DFT results

one He atom on free-standing monolayer 1H-MoS2 with a vacancy of one Mo and three of its S neighbours (cut from the upper face), TS geometry for crossing the membrane by r2SCAN+rVV10 (remark: the defect has reconstructed, with an atom moved to another site) → harmonic wavenumber of the guest with the sheet held still (highest mode) 756 cm-1, harmonic wavenumber of the guest with the sheet held still (2nd highest mode) 538 cm-1, imaginary wavenumber along the path with the sheet held still 322 cm-1
one N2 molecule on free-standing monolayer 1H-MoS2 with two S vacancies, one in each face and as close as they can be, at the transition state for passing through by r2SCAN+rVV10 (remark: the gas bonds to the opening on its way, and may stay there; the molecule can also react with the sheet; within the noise) → harmonic wavenumber of the guest with the sheet held still (5th highest mode) 65 cm-1
one Si atom on free-standing monolayer h-BN with a four-atom hole (one B and its three neighbours), where it lands by r2SCAN+rVV10 → harmonic wavenumber of the guest with the sheet held still (highest mode) 370 cm-1, harmonic wavenumber of the guest with the sheet held still (2nd highest mode) 357 cm-1, harmonic wavenumber of the guest with the sheet held still (3rd highest mode) 124 cm-1
isolated C atom on a free-standing pristine graphene sheet, landing-site geometry by r2SCAN+rVV10 → harmonic wavenumber of the guest with the sheet held still (highest mode) 740 cm-1, harmonic wavenumber of the guest with the sheet held still (2nd highest mode) 474 cm-1, harmonic wavenumber of the guest with the sheet held still (3rd highest mode) 306 cm-1